Calculated properties

PBEsol ΔSCF on r2SCAN+rVV10 geometries predicts that an I atom (bonded to H, and to Ir of the surface) of intact adsorbed HI on bare Ir(111) (coverage 0.98 per nm²) (remark: its lab check passed, but had no case like this; at best metastable, as a reacted form is lower) has an EB(I 3d5/2) (EF = 0, calibrated to one experimental line) of 620.67 eV. r²SCAN gives In transport along the (10-12)/[1-210] symmetric tilt grain boundary in hexagonal close-packed Ru (remark: this method missed its lab check) a migration energy of the In–vacancy pair on Ru sites along [1-210] of 2.68 eV and a migration energy of the In–vacancy pair on Ru sites along [10-1-1] of 3.33 eV.